An O atom (bonded to 1 Ga and 3 Zn; 3.50 Å from the defect) at an O vacancy (charge +2; the missing O was bonded to 1 Ga and 3 Zn; nearest metals Zn at 2.0 Å, Zn at 2.3 Å, Zn at 2.5 Å, Ga at 3.2 Å and Ga at 3.2 Å) in non-crystalline Ga-Zn oxide of metal composition Ga:Zn = 1:1 was studied in LAK on r²SCAN geometries (remark: such values missed their lab check; a learned potential made the glass; includes a lasting rearrangement of the glass; the sign means little, as η is near 1), where its nuclear quadrupole coupling constant C_Q of ¹⁷O equals -1.11 MHz.
Within HSE06 on r²SCAN geometries, an O atom (bonded to 3 In and 1 Zn; 3.09 Å from the defect) at interstitial H (charge -1; as H on metal; nearest metals In at 1.7 Å, Zn at 2.3 Å, Ga at 3.0 Å, In at 3.4 Å and In at 3.4 Å) in a-InGaZnO (In:Ga:Zn = 2:1:1) (remark: such values missed their lab check; a learned potential made the glass; usually not the lowest form at this charge) is found to have a nuclear quadrupole coupling constant C_Q of ¹⁷O of -2.52 MHz.
Within LAK on r²SCAN geometries, an O atom (bonded to 2 Ga and 2 Zn; 2.72 Å from the defect) at an O vacancy holding one H (charge -1; as H on metal; the missing O was bonded to 2 In, 1 Ga and 1 Zn; nearest metals Zn at 1.7 Å, Ga at 1.7 Å, In at 2.0 Å, In at 2.3 Å and Zn at 3.2 Å) in InGaZnO4 quenched into the amorphous state at 3 K ps⁻¹ (remark: such values missed their lab check; a learned potential made the glass; it may ionize in a larger cell; metals trap two of the electrons, and in HSE06 such forms are almost never as stable as charge +1) is found to have a nuclear quadrupole coupling constant C_Q of ¹⁷O of 3.34 MHz.
An O atom (bonded to 1 In and 2 Zn; 3.10 Å from the defect) at an O vacancy holding two H (charge 0; as two H on metals; the missing O was bonded to 2 In and 2 Zn; nearest metals Zn at 1.8 Å, In at 2.2 Å, In at 2.4 Å, Zn at 3.0 Å and Ga at 3.4 Å) in a-InGaZnO (In:Ga:Zn = 1:1:2) was studied in r2SCAN (remark: such values missed their lab check; a learned potential made the glass), where its nuclear quadrupole coupling constant C_Q of ¹⁷O equals 4.60 MHz and its quadrupole asymmetry parameter η equals 0.16.